Simulation summary

## otherwise H-covered C(001)-2×1 (diamond), reaction H(g) + CH3* → CH4(g) (abstraction by a radical) at a surface C atom, a neighbouring C bears H, 1.01 nm² cell
HSE06-D3(BJ)//r2SCAN+rVV10 results
remark: r2SCAN+rVV10 missed its lab check on barriers
Ea from the adsorbed state: 1.32 eV
ETS − E(separated reactants): 1.32 eV
reverse activation barrier measured from the adsorbed final state: 2.17 eV
energetic span δE, max(Ej − Ei) with state j after state i, desorption included: 1.32 eV

## OH-terminated α-cristobalite SiO2(101) with 4.9 OH nm⁻² as single silanols, reaction O-AlH2(NMe3)* + NH3 → O-AlH(NH2)(NMe3)* + H2 (co-reactant's ligand exchange; following O-H* + AlH3(NMe3) → O-AlH2(NMe3)* + H2; the grafted Al is bonded to one O of the surface), 1.63 nm² cell
RPBE//r2SCAN+rVV10 results
remark: r2SCAN+rVV10 missed its lab check on barriers; a barrierless path may exist
activation energy Ea measured from the adsorbed state: 0.60 eV
barrier height measured from the separated reactants: 0.38 eV
E(TS) − E(adsorbed products): 0.96 eV

## bare Ni(111) surface, reaction H2 → H* + H* (dissociative adsorption), 0.83 nm² cell
r2SCAN+rVV10 results
remark: this method missed its lab check on barriers
Ea from the adsorbed state: 0.06 eV
ETS − E(separated reactants): -0.28 eV
ΔE‡_rev: 0.92 eV
overall reaction barrier, maximum energy rise from any state to a subsequent state: 0.06 eV

## (2×1)-reconstructed Ge(100) surface with each dimer atom capped by a single H, etch step (*Ge)Ge(OH)3 + H2O(g) + NH3(g) → *GeH + Ge(OH)4(g) + NH3(g) (H2O breaking the last Ge-Ge back bond, with NH3 as the proton's relay; once the site has reacted with 2 H2O), 1.28 nm² cell
HSE06-D3(BJ)//r2SCAN+rVV10 results
remark: r2SCAN+rVV10 missed its lab check on barriers
Ea (from the adsorbed state): 1.05 eV
energy of the transition state with respect to the infinitely separated reactants: 0.03 eV
maximum energy increase from any state to any later state along the reaction path, counting desorption: 1.41 eV

## GaN(10-10) surface with one terminal Ga-F bond per top-layer Ga and one terminal N-H bond per top-layer N, etch step *GaF + *N + HF(g) + HF(g) → *GaF-F + *N-H + HF(g) (HF splitting its H-F bond over GaF and N, with a second HF as the proton's relay), 0.99 nm² cell
rev-vdW-DF2//r2SCAN+rVV10 results
remark: not checked against measurements; a higher saddle may lie on the way; a lower path may exist; the molecule first splits at other atoms; the saddle covers only a later part of the step
Ea (from the adsorbed state): 1.97 eV
energy of the transition state with respect to the infinitely separated reactants: 1.01 eV

## InAs (110) surface, otherwise clean, reaction PH3(g) + Cl* → PH2* + HCl(g) (exchange with a surface group; the molecule's H atom bonds to the surface group's Cl atom, and the rest of the molecule stays on the surface) at a surface In atom, a neighbouring As bears H, 1.57 nm² cell
HSE06-D3(BJ)//r2SCAN+rVV10 results
remark: not checked against measurements; no saddle was found; the barrier may be largely the molecule's release from another site
Ea from the adsorbed state: 1.97 eV

## hydroxylated monoclinic HfO2 (-111) with terminal and bridging OH densities of 2.3 and 2.3 nm⁻² respectively, reaction O-SiH(NMe2)2* + H2O → O-SiH(NMe2)(OH)* + HNMe2 (co-reactant's ligand exchange; following O-H* + SiH(NMe2)3 → O-SiH(NMe2)2* + HNMe2; the grafted Si is bonded to one O of the surface), 1.31 nm² cell
HSE06-D3(BJ)//r2SCAN+rVV10 results
remark: r2SCAN+rVV10 missed its lab check on barriers; a higher saddle may lie on the way; the barrier may be largely the molecule's release from another site
activation energy Ea measured from the adsorbed state: 0.99 eV
barrier height measured from the separated reactants: -0.31 eV

## Si(100)-(2×1), with one H on each dimer atom, reaction Si-H* + Si(NMe2)4 → Si-Si(NMe2)3* + HNMe2 (ligand exchange on a hydrogen-ended surface), 1.18 nm² cell
r2SCAN+rVV10 results
remark: not checked against measurements; a higher saddle may lie on the way; the saddle covers only part of the step
activation energy Ea measured from the adsorbed state: 1.86 eV
barrier height measured from the separated reactants: 1.25 eV
E(TS) − E(adsorbed products): 1.56 eV
overall barrier height including desorption, max(Ej − Ei) over all states i and later states j: 1.86 eV